{"compound": "CrGaRuV", "space_group": "F-43m, no. 216", "method": "r²SCAN", "remark": "doubtful", "net magnetic moment μ [μB per atom]": 0.49}
{"compound": "Fe5Si3", "space_group": "Im-3m, no. 229", "expt.": "Fe5Si3 (D8_8 (Mn5Si3 type), P63/mcm): saturation moment per atom 0.606 μB (0 K)", "method": "mBEEF", "net magnetic moment μ [μB per atom]": 0.50}
{"compound": "Se3V2", "space_group": "Cm, no. 8", "system": "(010)-oriented surface, film thickness 5.2 Å", "method": "r²SCAN", "net magnetic moment μ [μB per atom]": 0.40}
{"compound": "MgMnSi", "space_group": "P4/nmm, no. 129", "method": "DFT-LDA", "net magnetic moment μ [μB per atom]": 0.52}
{"compound": "FeInRh2", "space_group": "Fm-3m, no. 225", "method": "r2SCAN+rVV10", "net magnetic moment μ [μB per atom]": 1.12}
{"compound": "RuCu6Ni2", "space_group": "Immm", "method": "r²SCAN", "net magnetic moment μ [μB per atom]": 0.28}
{"compound": "NbRhSb", "space_group": "F-43m, no. 216", "system": "(110)-oriented surface, film thickness 4.3 Å", "method": "r²SCAN", "remark": "doubtful", "net magnetic moment μ [μB per atom]": 0.33}
{"compound": "Al2IrV", "space_group": "Fm-3m, no. 225", "method": "r2SCAN-L", "net magnetic moment μ [μB per atom]": 0.68}
{"compound": "CdMg2MnS2Te2", "space_group": "Cm, no. 8", "method": "r²SCAN", "net magnetic moment μ [μB per atom]": 0.62}
{"compound": "O6UV2", "space_group": "P-31m, no. 162", "system": "(11-20)-oriented surface, film thickness 4.9 Å", "method": "r²SCAN", "net magnetic moment μ [μB per atom]": 0.22}
{"compound": "Al2Co3Si", "space_group": "P4/mmm, no. 123", "system": "(110)-oriented surface, film thickness 5.9 Å", "method": "HSE", "net magnetic moment μ [μB per atom]": 0.60}
{"compound": "Mn2Pd6Ag", "space_group": "C2/m", "system": "(100) surface, 4.1 Å film", "method": "GGA-PBEsol", "remark": "not the ground state", "net magnetic moment μ [μB per atom]": 1.14}